{"formula": "La₆GeSb₅", "sg": "C2/m, no. 12", "xc": "r2SCAN+rVV10", "mean Bader basin volume (La) [Å³]": 24.6, "mean Bader basin volume (Ge) [Å³]": 39.5, "mean Bader basin volume (Sb) [Å³]": 44.3}